Calculated properties

When an O atom (bonded to 2 In and 1 Ga; 2.42 Å from the defect) at an O vacancy (charge +2; the missing O was bonded to 2 In and 2 Zn; nearest metals Zn at 1.9 Å, Zn at 2.3 Å, In at 2.3 Å, In at 3.0 Å and Zn at 3.3 Å) in amorphous InGaZnO4 of low density (4.75 g/cm³) is calculated with r²SCAN (remark: such values missed their lab check; a learned potential made the glass; the structure isn't a minimum in HSE06; includes a lasting rearrangement of the glass), the ¹⁷O quadrupole coupling constant (C_Q) is 5.07 MHz and the quadrupolar asymmetry is 0.49.